DFT results

α-cristobalite SiO2(101) slab bearing 4.9 single silanols (≡Si-OH) per square nanometer of surface, band of the Hf-Cl stretch of Cl bonded to Hf (the lower in wavenumber of 2 such; one mode per cell) at the reacting site after the step Si-O-H* + HfCl4 → Si-O-HfCl3* + HCl (earlier: SiCl4 binds at O-H and loses Cl as HCl, then H2O replaces the grafted group's Cl with OH, releasing HCl (three times)), lateral cell size 1.6 nm² | r²SCAN+rVV10 (remark: the product may have lower forms; less sure, as it couples to atoms that were held) | share of the named motion in the band: 76 %
OH-terminated α-Al2O3(0001) with 15.3 bridging OH nm⁻², band of the rock of CH3 bonded to Si (the 2nd highest in wavenumber of 3 such; 2 modes per cell) at the reacting site before the step O-SiMe3* + TiCl4 → O-TiCl3* + SiMe3Cl (earlier: SiMe3(NMe2) binds at O-H and loses NMe2 as HNMe2), lateral cell size 1.4 nm² | r²SCAN+rVV10 | share of the named motion in the band: 57 %
clean (0001) surface of ruthenium, band of the rock of CH3 bonded to three Ru (the higher in wavenumber of 2 such; one mode per cell) at the reacting site after the step InMe3 → InMe2* + Me*, lateral cell size 1.0 nm² | r²SCAN+rVV10 (remark: the product may have lower forms) | share of the named motion in the band: 69 %
H-terminated Si(100)-(2×1) (one H per dimer atom), band of the bend of CH bonded to two C (mixed with the C-C stretch of CH bonded to two C; the 2nd highest in wavenumber of 9 such; one mode per cell) at the reacting site after the step Si-H* + SiPh(OMe)3 → Si-SiPh(OMe)2* + MeOH, lateral cell size 1.2 nm² | r²SCAN+rVV10 (remark: the product may have lower forms) | share of the named motion in the band: 62 %